First-principles data

Crystal  Space group  Method  Mixing enthalpy with respect to Cm Ge₆TeSe₅ and Cm Ge₆TeS₅ [meV/atom]
Ge₆TeSe₂S₃  P1  PBEsol  4.819
Ge₆TeSeS₄  Cm  PBEsol  2.564